Computed values

crystal; symmetry; case; method; result; observed
orthorhombic TlPbI3; Cmcm; -; HSE06; computed E_g (direct) 2.79 eV; band gap 2.3 eV
tetragonal Ca6Tl5F2; I4/mmm; -; r2SCAN+rVV10; "theoretical density 6.70 g cm⁻³; energy relative to the most stable decomposition products 21 meV per atom; E_coh 3.45 eV per atom; N(E_F) 0.42 per eV per atom"; -
triclinic Hg5Sn2F12; P-1; start: r²SCAN; GW (G₀W₀@r2SCAN); computed bandgap energy 3.5 eV; -
tetragonal LiCuO; I4/mmm; -; rev-vdW-DF2; "theoretical density 4.18 g cm⁻³; energy relative to the most stable decomposition products -35 meV per atom"; -